Simulation summary

LaFeP2 (space group P4/nmm)
functional: r²SCAN
La 5d electron count per atom (filled states): 2.2
La 4f electron count per atom (filled states): 0.2
occupied La 4f band center relative to the Fermi level: -2.24 eV
Fe 3d electron count per atom (filled states): 6.8
occupied Fe 3d band center relative to the Fermi level: -2.83 eV
P 3p electron count per atom (filled states): 3.6

CaRhPdAl5 (space group Imm2)
functional: r²SCAN
Rh 4d electron count per atom (filled states): 8.6
occupied Rh 4d band center relative to the Fermi level: -3.03 eV
Pd 4d electron count per atom (filled states): 9.4
occupied Pd 4d band center relative to the Fermi level: -4.23 eV
Al 3p electron count per atom (filled states): 2.2
occupied Al 3p band center relative to the Fermi level: -3.36 eV

CsRh(SeO4)2 (space group P-3)
functional: r²SCAN
Cs 5p electron count per atom (filled states): 6.0
centroid of the occupied Cs 5p PDOS (E_VBM = 0): -6.61 eV
Rh 4d electron count per atom (filled states): 7.2
centroid of the occupied Rh 4d PDOS (E_VBM = 0): -2.06 eV
Se 4p electron count per atom (filled states): 1.4
centroid of the occupied Se 4p PDOS (E_VBM = 0): -6.71 eV

LiDySe2 (space group R-3m)
functional: r²SCAN
Dy 5d electron count per atom (filled states): 1.8
Se 4p electron count per atom (filled states): 4.9
centroid of the occupied Se 4p PDOS (E_VBM = 0): -1.89 eV

Ti2VZnN (space group P4/mmm)
functional: r²SCAN
Ti 3d electron count per atom (filled states): 2.9
occupied Ti 3d band center relative to the Fermi level: -2.15 eV
V 3d electron count per atom (filled states): 3.9
occupied V 3d band center relative to the Fermi level: -1.99 eV
Zn 3d electron count per atom (filled states): 9.9
occupied Zn 3d band center relative to the Fermi level: -7.29 eV

CoPa2ZrS5 (space group Cmc21)
functional: r²SCAN
S 3p electron count per atom (filled states): 4.4
occupied S 3p band center relative to the Fermi level: -5.04 eV

La3Ir2In3 (space group C2/m)
functional: r²SCAN
In 5s electron count per atom (filled states): 1.2
occupied In 5s band center relative to the Fermi level: -5.67 eV
In 5p electron count per atom (filled states): 2.0
occupied In 5p band center relative to the Fermi level: -2.13 eV

Tb2TeS2 (space group Immm)
functional: r2SCAN+rVV10
Tb 5d electron count per atom (filled states): 1.8
Te 5s electron count per atom (filled states): 1.7
centroid of the occupied Te 5s PDOS (E_VBM = 0): -9.77 eV
Te 5p electron count per atom (filled states): 4.7
centroid of the occupied Te 5p PDOS (E_VBM = 0): -1.17 eV
S 3p electron count per atom (filled states): 4.7

tetragonal BaO2 (space group I4/mmm)
functional: r²SCAN
Ba 5p electron count per atom (filled states): 5.9
centroid of the occupied Ba 5p PDOS (E_VBM = 0): -11.41 eV
O 2p electron count per atom (filled states): 4.7
centroid of the occupied O 2p PDOS (E_VBM = 0): -2.97 eV

C14H15FO3S (space group P-1)
functional: r2SCAN+rVV10
C 2p electron count per atom (filled states): 2.7
centroid of the occupied C 2p PDOS (E_VBM = 0): -5.03 eV
H 1s electron count per atom (filled states): 0.6
centroid of the occupied H 1s PDOS (E_VBM = 0): -5.14 eV
O 2p electron count per atom (filled states): 4.4
centroid of the occupied O 2p PDOS (E_VBM = 0): -5.14 eV

CaVOSe2 (space group C2/m)
functional: r²SCAN
V 3d electron count per atom (filled states): 3.4
occupied V 3d band center relative to the Fermi level: -2.38 eV
O 2p electron count per atom (filled states): 5.1
occupied O 2p band center relative to the Fermi level: -4.08 eV
Se 4p electron count per atom (filled states): 4.7
occupied Se 4p band center relative to the Fermi level: -2.64 eV

CaCu9Ge4 (space group I4/mcm)
functional: r²SCAN
Cu 3d electron count per atom (filled states): 9.7
occupied Cu 3d band center relative to the Fermi level: -3.54 eV
Ge 4s electron count per atom (filled states): 1.6
occupied Ge 4s band center relative to the Fermi level: -9.29 eV
Ge 4p electron count per atom (filled states): 3.5
occupied Ge 4p band center relative to the Fermi level: -4.01 eV

C5H4ClN3O2 (space group Pnma)
functional: r2SCAN+rVV10
N 2p electron count per atom (filled states): 3.1
centroid of the occupied N 2p PDOS (E_VBM = 0): -5.15 eV
Cl 3p electron count per atom (filled states): 5.0
centroid of the occupied Cl 3p PDOS (E_VBM = 0): -2.88 eV

TiCo4Al5 (space group P4/mmm)
functional: r²SCAN
Ti 3d electron count per atom (filled states): 3.0
occupied Ti 3d band center relative to the Fermi level: -1.32 eV
Co 3d electron count per atom (filled states): 8.1
occupied Co 3d band center relative to the Fermi level: -1.92 eV
Al 3p electron count per atom (filled states): 2.3
occupied Al 3p band center relative to the Fermi level: -4.06 eV

BaMg3Pt (space group Pm-3m)
functional: r²SCAN
Ba 5p electron count per atom (filled states): 6.0
occupied Ba 5p band center relative to the Fermi level: -14.21 eV
Pt 5d electron count per atom (filled states): 9.6
occupied Pt 5d band center relative to the Fermi level: -3.33 eV

In2AlSe4 (space group I-42m)
functional: r2SCAN+rVV10
In 5s electron count per atom (filled states): 1.2
occupied In 5s band center relative to the Fermi level: -6.13 eV
In 5p electron count per atom (filled states): 1.5
Al 3p electron count per atom (filled states): 1.7
Se 4p electron count per atom (filled states): 4.5
occupied Se 4p band center relative to the Fermi level: -4.10 eV

In2CrSbO8 (space group Cmmm)
functional: r2SCAN+U
Sb 5s electron count per atom (filled states): 0.7
centroid of the occupied Sb 5s PDOS (E_VBM = 0): -8.03 eV
Sb 5p electron count per atom (filled states): 1.0
centroid of the occupied Sb 5p PDOS (E_VBM = 0): -4.64 eV
O 2p electron count per atom (filled states): 4.9
centroid of the occupied O 2p PDOS (E_VBM = 0): -2.57 eV

ZnV3O(PO4)3 (space group P21/m)
functional: r2SCAN+U
O 2p electron count per atom (filled states): 5.0
centroid of the occupied O 2p PDOS (E_VBM = 0): -5.08 eV

C17H13BrClNO (space group P-1)
functional: r2SCAN+rVV10
C 2p electron count per atom (filled states): 2.7
centroid of the occupied C 2p PDOS (E_VBM = 0): -5.35 eV
H 1s electron count per atom (filled states): 0.6
centroid of the occupied H 1s PDOS (E_VBM = 0): -6.57 eV
O 2p electron count per atom (filled states): 4.7
centroid of the occupied O 2p PDOS (E_VBM = 0): -5.05 eV

Rb4Pu3SbTe8 (space group R-3m)
functional: r2SCAN+rVV10
Rb 4p electron count per atom (filled states): 6.0
centroid of the occupied Rb 4p PDOS (E_VBM = 0): -11.36 eV
Pu 6d electron count per atom (filled states): 2.1
Pu 5f electron count per atom (filled states): 5.4
centroid of the occupied Pu 5f PDOS (E_VBM = 0): -0.59 eV
Sb 5s electron count per atom (filled states): 2.0

Pd2PtGa (space group Fmmm)
functional: r²SCAN
Pd 4d electron count per atom (filled states): 9.3
occupied Pd 4d band center relative to the Fermi level: -2.87 eV
Pt 5d electron count per atom (filled states): 9.0
occupied Pt 5d band center relative to the Fermi level: -3.15 eV
Ga 4s electron count per atom (filled states): 1.2
occupied Ga 4s band center relative to the Fermi level: -7.04 eV

K2TlInCl6 (space group R3)
functional: r2SCAN+rVV10
K 3p electron count per atom (filled states): 6.0
centroid of the occupied K 3p PDOS (E_VBM = 0): -11.96 eV
Tl 6s electron count per atom (filled states): 1.9
centroid of the occupied Tl 6s PDOS (E_VBM = 0): -2.81 eV
Tl 6p electron count per atom (filled states): 0.8
In 5s electron count per atom (filled states): 0.8

ZnGaAl (space group C2/m)
functional: r²SCAN
Zn 3d electron count per atom (filled states): 9.9
occupied Zn 3d band center relative to the Fermi level: -7.86 eV
Ga 4s electron count per atom (filled states): 1.3
occupied Ga 4s band center relative to the Fermi level: -6.05 eV
Ga 4p electron count per atom (filled states): 2.4
occupied Ga 4p band center relative to the Fermi level: -3.93 eV

La2Pd6Ge3 (space group P-62m)
functional: r²SCAN
Ge 4s electron count per atom (filled states): 1.4
occupied Ge 4s band center relative to the Fermi level: -8.94 eV
Ge 4p electron count per atom (filled states): 2.8
occupied Ge 4p band center relative to the Fermi level: -3.09 eV

ScZr2 (space group Cmcm)
functional: r²SCAN
Sc 3d electron count per atom (filled states): 1.8
occupied Sc 3d band center relative to the Fermi level: -1.10 eV
Zr 4d electron count per atom (filled states): 3.1
occupied Zr 4d band center relative to the Fermi level: -1.21 eV

K2UPuN4 (space group P2/m)
functional: r²SCAN
Pu 6d electron count per atom (filled states): 1.7
centroid of the occupied Pu 6d PDOS (E_VBM = 0): -2.84 eV
Pu 5f electron count per atom (filled states): 5.0
centroid of the occupied Pu 5f PDOS (E_VBM = 0): -1.02 eV
N 2p electron count per atom (filled states): 3.9
centroid of the occupied N 2p PDOS (E_VBM = 0): -2.36 eV

Sc2Rh5InB2 (space group P4/mbm)
functional: r²SCAN
In 5p electron count per atom (filled states): 2.3
occupied In 5p band center relative to the Fermi level: -3.39 eV
B 2p electron count per atom (filled states): 2.4
occupied B 2p band center relative to the Fermi level: -4.35 eV

Ba3P3O10Br (space group P212121)
functional: r²SCAN
Ba 5p electron count per atom (filled states): 6.0
centroid of the occupied Ba 5p PDOS (E_VBM = 0): -10.18 eV
P 3p electron count per atom (filled states): 1.1
centroid of the occupied P 3p PDOS (E_VBM = 0): -5.25 eV
O 2p electron count per atom (filled states): 5.1
centroid of the occupied O 2p PDOS (E_VBM = 0): -2.65 eV

Y5ScIn6 (space group Immm)
functional: r²SCAN
In 5p electron count per atom (filled states): 2.2
occupied In 5p band center relative to the Fermi level: -2.37 eV

Tl2UTe3 (space group C2/m)
functional: r2SCAN+rVV10
Tl 6s electron count per atom (filled states): 1.9
occupied Tl 6s band center relative to the Fermi level: -4.80 eV
Tl 6p electron count per atom (filled states): 1.1
U 6d electron count per atom (filled states): 2.4
U 5f electron count per atom (filled states): 2.9
occupied U 5f band center relative to the Fermi level: -0.73 eV

La2Mo2N5 (space group P4/mmm)
functional: r²SCAN
La 5d electron count per atom (filled states): 1.4
occupied La 5d band center relative to the Fermi level: -3.72 eV
La 4f electron count per atom (filled states): 0.3
occupied La 4f band center relative to the Fermi level: -2.43 eV
Mo 4d electron count per atom (filled states): 4.0
occupied Mo 4d band center relative to the Fermi level: -4.30 eV

Ba3IrO6 (space group Fm-3m)
functional: r²SCAN
Ba 5p electron count per atom (filled states): 5.9
centroid of the occupied Ba 5p PDOS (E_VBM = 0): -11.86 eV
Ir 5d electron count per atom (filled states): 5.9
centroid of the occupied Ir 5d PDOS (E_VBM = 0): -4.98 eV
O 2p electron count per atom (filled states): 5.1
centroid of the occupied O 2p PDOS (E_VBM = 0): -2.45 eV